Calculated properties

Nb6O (#12)
functional: HSE06 hybrid DFT
DOS within ~0.4 eV of EF: 0.502 states/eV per atom

IrRhCuSi (#216), substitutional Mn impurity at the Cu site (Mn_Cu), sublattice concentration 1/8
functional: HSE06 hybrid DFT
DOS within ~0.4 eV of EF: 0.227 states/eV per atom
DOS spin polarization near EF: -0.01 %
net spin magnetisation per cell: 4.736 μB
largest local magnetic moment (spin contribution): 4.131 μB

Pt5S5Se3Te2 (#156)
functional: HSE06+D3(BJ)
DOS within ~0.4 eV of EF: 0.187 states/eV per atom

Y2Hf3Zn2 (#160)
functional: rev-vdW-DF2
DOS within ~0.4 eV of EF: 0.730 states/eV per atom